| Formula | Space group | Case | Theory | Remark | Result |
|---|---|---|---|---|---|
| Mo2CoNiP2 | P-62m, hexagonal | strained +3% in shear between [0001] and [1-100] | PBE | - | energy relative to the unstrained cell 4.268 meV/atom; shear stress 3.686 GPa |
| NaYBi6 | P4/mmm, tetragonal | -3% biaxial strain parallel to (001) | PET-OMAD-S (machine-learned potential) | - | energy relative to the unstrained cell 6.226 meV/atom; mean in-plane stress, positive in tension -1.173 GPa |
| NbW2MoSe8 | Pmm2 | +1% uniaxial strain along [001] | GFN1-xTB (tight binding) | - | energy relative to the unstrained cell 0.799 meV/atom; uniaxial stress, positive in tension 1.347 GPa |
| Li6SbBi | R-3m, rhombohedral | +1% biaxial strain parallel to (0001) | PET-OMAD-S+D3(BJ) (machine-learned potential) | - | energy relative to the unstrained cell 1.060 meV/atom; mean in-plane stress, positive in tension 1.008 GPa |
| HfPtS4 | P2/m, monoclinic | +1.6% biaxial strain parallel to (001) | LDA (VWN) | doubtful: it includes the strain energy of another functional's geometry | energy relative to the unstrained cell 7.986 meV/atom |
| Co2CuPtAl4 | P1, triclinic | under uniaxial strain of +1.6% in the [001] direction, other dimensions fixed | PET-OMAD-S (machine-learned potential) | - | energy relative to the unstrained cell 2.607 meV/atom; uniaxial stress, positive in tension 4.033 GPa |
| ordered Sn0.25Si0.75C | P-43m, cubic | +0.5% strain applied along the [111] axis | PBE | - | energy relative to the unstrained cell 0.370 meV/atom; uniaxial stress, positive in tension 2.074 GPa |
| ordered Si0.5Ge0.5 | Pm, monoclinic | +1.6% strain applied along the [010] axis | SevenNet-0 (machine-learned potential) | - | energy relative to the unstrained cell 1.464 meV/atom; uniaxial stress, positive in tension 1.351 GPa |
| Hf3ZrMo8 | R3m | -0.8% biaxial strain in the (0001) plane | PET-OMAD-S (machine-learned potential) | - | energy relative to the unstrained cell 1.524 meV/atom; mean in-plane stress, positive in tension -1.759 GPa |
| ordered Hf0.5Ti0.5O2 | Cm, monoclinic | +2% strain applied along the [010] axis | PBE | - | energy relative to the unstrained cell 3.156 meV/atom; uniaxial stress, positive in tension 3.746 GPa |
| rutile FeF2 | P42/mnm | +1% biaxial strain in the (001) plane | MACE-MPA-0 (machine-learned potential) | - | energy relative to the unstrained cell 0.853 meV/atom; mean in-plane stress, positive in tension 1.034 GPa |
| HgO | P3221 | +1.5% uniaxial strain along [1-100] | r2SCAN+D3(BJ)-ATM | - | energy relative to the unstrained cell 0.443 meV/atom; uniaxial stress, positive in tension 0.580 GPa |
| Nb3VC3Si | P3m1 | -2% uniaxial strain along [1-100] | PET-OMAD-S (machine-learned potential) | - | energy relative to the unstrained cell 3.880 meV/atom; uniaxial stress, positive in tension -5.346 GPa |
| W2TeO9 | Cmmm, orthorhombic | -2.4% strain applied along the [001] axis | PBEsol | - | energy relative to the unstrained cell 17.04 meV/atom; uniaxial stress, positive in tension -15.48 GPa |
| ordered Si0.625Ge0.375 | P-43m, cubic | +2.4% biaxial strain parallel to (111) | MACE-MPA-0 (machine-learned potential) | - | energy relative to the unstrained cell 12.35 meV/atom; mean in-plane stress, positive in tension 3.682 GPa |
| platinum ditelluride | - | atomically thin sheet, biaxial in-plane strain ε = +4% | PBEsol | doubtful | energy relative to the unstrained cell 37.81 meV/atom |
| SiGeN2O | P21 | -1% biaxial strain in the (100) plane | PBEsol | - | energy relative to the unstrained cell 1.975 meV/atom; mean in-plane stress, positive in tension -2.296 GPa |
| Ba2ZnBi2 | Ibam | +3% biaxial strain in the (010) plane, other dimensions held | PBE | - | energy relative to the unstrained cell 13.54 meV/atom; mean in-plane stress, positive in tension 1.732 GPa |
| Sn8STe7 | Pmmm | -2% biaxial strain in the (100) plane | PET-OMAD-S (machine-learned potential) | - | energy relative to the unstrained cell 6.504 meV/atom; mean in-plane stress, positive in tension -1.752 GPa |
| GeSi3 | P-4m2 | -1% biaxial strain in the (100) plane | PBE | - | energy relative to the unstrained cell 2.546 meV/atom; mean in-plane stress, positive in tension -1.919 GPa |
| Ta4Ru2C3N3 | P-62m, hexagonal | +1.5% biaxial strain parallel to (10-10) | PET-OMAD-S (machine-learned potential) | - | energy relative to the unstrained cell 8.529 meV/atom; mean in-plane stress, positive in tension 8.618 GPa |
| ordered Ga1.5Al0.5O3 | Cm, monoclinic | under uniaxial strain of +2% in the [010] direction, other dimensions fixed | GFN1-xTB (tight binding) | - | energy relative to the unstrained cell 2.846 meV/atom; uniaxial stress, positive in tension 4.051 GPa |
| CdMnTe2 | Cm, monoclinic | strained +0.75% in shear between [100] and [010] | SevenNet-0+D3(BJ) (machine-learned potential) | - | energy relative to the unstrained cell 0.021 meV/atom; shear stress 0.024 GPa |
| MgAg2GeTe4 | I-4, tetragonal | -2.4% biaxial strain parallel to (001) | PBEsol | - | energy relative to the unstrained cell 4.920 meV/atom; mean in-plane stress, positive in tension -1.066 GPa |